Within rev-vdW-DF2, the reaction MoF2* → MoF* + F* on Mo/Si-terminated tetragonal MoSi2(110) is found to have a Mo-F separation at the saddle point for the dissociating bond of 4.05 Å, a TS imaginary mode frequency with a frozen slab (absolute value) of 135 cm-1, a Q_ads^TS (Bader, net) of -0.73 e and a ZPE difference between transition state and initial state of -0.02 eV.